Calculations on CsPb2CeCl8 [P2/m] with HSE06 yield a magnitude of the largest Ce magnetic moment within atomic spheres of 0.98 Bohr magnetons.
Calculations on Cr2YSrO8 [F222] with HSE06 yield a magnitude of the largest Cr magnetic moment within atomic spheres of 0.77 Bohr magnetons.
Calculations on YbFe(OH)2Cl2 [Cm] with HSE06 yield a magnitude of the largest Fe magnetic moment within atomic spheres of 3.53 Bohr magnetons.
With HSE06, we obtain for Ti4FeMgO10 [Amm2] a magnitude of the largest Fe magnetic moment within atomic spheres of 3.41 Bohr magnetons.